Silicon as a solute on the (111) face of Rh (rhodium metal) (Fm-3m, No. 225) (unreconstructed stepped (332) surface, 12.3 Å wide terraces, close-packed B steps with triangular microfacets, one first-layer Rh at the terrace center replaced by Si every 8.0 Å parallel to the step) was studied in GGA-PBEsol (remark: converged only to about 0.04 eV), where its work-function shift Δφ with respect to the clean surface equals 0.05 eV.
Within r²SCAN+rVV10, the polar Pca2₁ phase of HfO2 with 6.25 cat.% Lu and compensating vacancies on 1.56% of O sites ((111) epitaxial film, 0% biaxial strain, alloy modeled by one Hf30Lu2O63 SQS) is found to have an average Bader charge of Lu of 2.21 e, an average Bader charge of Hf of 2.73 e and an average Bader charge of O of -1.37 e.
F on O's site next to a vacancy of O in HfSiO4 (I41/amd) (charge 0, spin 1/2, about Cs symmetry, nucleus: O with 1 Si at 1.63 Å and 2 Hf at 2.13 to 2.24 Å, 2.97 Å from the atom with the most spin) was studied in HSE06 (remark: this charge is never the stable one; the sign means little, as η is near 1), where its quadrupolar coupling constant χ of oxygen-17 equals -2.90 MHz and its asymmetry of the EFG tensor equals 0.91.
Within r²SCAN+rVV10, the etch step F2(g) → F (on the site's neighbour Si) + F (on the site's own Si), with the surface's Si-Si parted (the first reaction of F2 near the Si-Si back bond of (*Si)(*SiF)2SiF) on Si(110), with one F on each top Si atom (1.25 nm² cell) is found to have a TS bond distance of the F–F bond cleaved in the reaction of 1.46 Å.
Hf on Al's site next to Y on Al's site in wurtzite AlN (P63mc) (charge -1, spin 1, about Cs symmetry, nucleus: Al with 4 N at 1.88 to 1.90 Å, 5.44 Å from the atom with the most spin, mean of 2 alike) was studied in PBEsol on HSE06 geometries, where its ²⁷Al CQ equals 1.85 MHz and its Voronoi spin population of the atom equals 0.005 electrons.
Interstitial silver (Ag_i) in baddeleyite-type hafnia (charge +2, spin 1/2, about Ci symmetry, nucleus: O with 1 Ag at 2.07 Å and 3 Hf at 2.17 to 2.20 Å, 2.07 Å from the atom with the most spin, mean of 2 alike) was studied in r²SCAN on HSE06 geometries, where its quadrupolar coupling constant χ of oxygen-17 equals -4.20 MHz and its Voronoi spin population of the atom equals 0.147 electrons.
An In atom (bonded to 6 O; 3.92 Å from the defect) at an O vacancy (charge 0; the missing O was bonded to 2 In and 2 Ga; nearest metals In at 1.9 Å, Ga at 2.1 Å, Ga at 2.2 Å, In at 2.4 Å and Zn at 2.9 Å) in amorphous mixed oxide of indium, gallium and zinc in the atomic proportions 2:1:2 was studied in r²SCAN (remark: not checked against measurements; a learned potential made the glass; it may ionize in a larger cell; with the core hole its sign may differ), where its initial-state ΔBE(In 1s) vs. the In mean in the defect-free film equals 0.24 eV and its initial-state chemical shift of the In 1s XPS binding energy from the same atom's defect-free value equals 0.24 eV.
Within GGA-PBEsol, the band of the C-H stretch of CH2 bonded to three Ru (the higher in wavenumber of 2 such; one mode per cell) at the reacting site after the step Me* → CH2* + H* (earlier: Me is adsorbed alone) on pristine Ru(0001) (lateral cell size 1.0 nm²) (remark: not checked against measurements; the product may have lower forms) is found to have an integrated IR absorption intensity per cell, polarised along the surface normal of 2.2 km/mol.
The band of the Si-O stretch of OH bonded to Si and Sn (one mode per cell) at the reacting site after the step Sn-O-H* + HfCl4 → Sn-O-HfCl3* + HCl (earlier: SnCl4 binds at O-H and loses Cl as HCl, then H2O replaces the grafted group's Cl with OH, releasing HCl (three times)) on low-cristobalite SiO2(101) (single-silanol coverage: 4.9 nm⁻²) (lateral cell size 1.6 nm²) was studied in GGA-PBEsol (remark: not checked against measurements; the product may have lower forms; less sure, as it couples to atoms that were held; rough, from few k-points), where its IR intensity per cell summed over both in-plane directions equals 220 km/mol.
Within HSE06 on r²SCAN+rVV10 geometries, a bilayer of GaSe-type GaInS2 (S-In-Ga-S from the bottom) on HfSe2 in AbC AccA stacking (site letters run upward, cations lowercase and anions uppercase, layers constrained to equal in-plane lattice constants) (remark: not checked against measurements) is found to have a theoretical bandgap energy of 1.20 eV.
Within ωB97M-V//ωB97X-D3(BJ), the gas-phase protolysis NbF3I2 + HI → NbF2I3 + HF (remark: this method missed its lab check on transition metals' reaction enthalpies) is found to have a reaction enthalpy ΔHr (298 K) of 36.6 kJ mol⁻¹, a reaction Gibbs energy ΔrG at 100 °C and 1 bar of 42.5 kJ mol⁻¹, a reaction Gibbs energy ΔrG at 200 °C and 1 bar of 44.2 kJ mol⁻¹, a reaction Gibbs energy ΔrG at 300 °C and 1 bar of 45.9 kJ mol⁻¹ and a reaction Gibbs energy ΔrG at 400 °C and 1 bar of 47.7 kJ mol⁻¹.
OH adsorbed on Mo(110) with a precoverage of 1.7 C6H6 nm⁻² (simulation cell of 1.75 nm² in the surface plane) was studied in rev-vdW-DF2 (remark: this method missed its lab check on clean surfaces; the clean surface's cell may differ in width), where its adsorption energy penalty vs. the clean surface (positive = weaker binding) equals 0.12 eV.